crystal; space group; system; functional; remark; result
Si6GeC3Sn2; Cm; -; RPBE; doubtful; density of electronic states g(E) within roughly 0.4 eV on either side of the Fermi level 0.102 states/eV per atom
GeSi4C; P3m1; neutral silicon vacancy (VSi) (site 4 of 4), supercell size: 24 atoms; r²SCAN; doubtful; density of electronic states g(E) within roughly 0.4 eV on either side of the Fermi level 0.201 states/eV per atom
YHg; Pm-3m; neutral Hg interstitial, 32-atom cell; GGA-PBEsol; -; density of electronic states g(E) within roughly 0.4 eV on either side of the Fermi level 0.842 states/eV per atom
Pt3HfSe8; P2/m; -; PBE+D3(BJ); -; density of electronic states g(E) within roughly 0.4 eV on either side of the Fermi level 0.207 states/eV per atom
WNbSSe3; P3m1; -; r²SCAN+D3(BJ); doubtful; density of electronic states g(E) within roughly 0.4 eV on either side of the Fermi level 0.389 states/eV per atom
MoTaC2; P-6m2; neutral tantalum vacancy (VTa), supercell size: 36 atoms; rev-vdW-DF2; -; density of electronic states g(E) within roughly 0.4 eV on either side of the Fermi level 0.466 states/eV per atom
Sc3BIn; R-3m; boron-site nitrogen (NB), 1 out of 7; GGA-PBE; doubtful; density of electronic states g(E) within roughly 0.4 eV on either side of the Fermi level 0.714 states/eV per atom
SnTa12GeSi2; Fm-3; -; r²SCAN; -; "density of electronic states g(E) within roughly 0.4 eV on either side of the Fermi level 0.882 states/eV per atom; ΔE_mix vs. Pm-3 Ta6GeSi and Pm-3 Ta6SnSi -8.009 meV atom⁻¹"
cubic SnNb3; -; -; r²SCAN; doubtful; density of electronic states g(E) within roughly 0.4 eV on either side of the Fermi level 1.027 states/eV per atom
Al2Cu; P-3m1; neutral H interstitial, under +2% of biaxial strain in the (0001) plane ({111} on the underlying cubic axes), 27-atom cell; SCAN; -; density of electronic states g(E) within roughly 0.4 eV on either side of the Fermi level 0.261 states/eV per atom
C14 Os2Zr; -; neutral osmium vacancy (VOs) (6-fold site), supercell size: 36 atoms; GGA-PBE; -; density of electronic states g(E) within roughly 0.4 eV on either side of the Fermi level 0.920 states/eV per atom
PdZnAl6; Pmmm; -; r²SCAN; -; density of electronic states g(E) within roughly 0.4 eV on either side of the Fermi level 0.324 states/eV per atom
Au3In; Pmmn; Ga substituting for In, 12.5% Ga; DFT-LDA; -; density of electronic states g(E) within roughly 0.4 eV on either side of the Fermi level 0.296 states/eV per atom
TaCrN2; P3m1; -; SCAN; -; "density of electronic states g(E) within roughly 0.4 eV on either side of the Fermi level 0.423 states/eV per atom; electron spin polarization in an energy window around E_F 2.94 %; maximum atom-resolved spin moment 2.176 Bohr magnetons"
TiTaAl6; Cmmm; neutral Ti-on-Al antisite (site 3 of 3), under +1.5% of biaxial strain in the (001) plane ({110} on the underlying tetragonal axes), 32-atom cell; GGA-PBE; -; density of electronic states g(E) within roughly 0.4 eV on either side of the Fermi level 0.356 states/eV per atom
AuCoZr4; I422; neutral cobalt antisite on the gold site (CoAu), supercell size: 24 atoms; optB88-vdW; -; density of electronic states g(E) within roughly 0.4 eV on either side of the Fermi level 1.321 states/eV per atom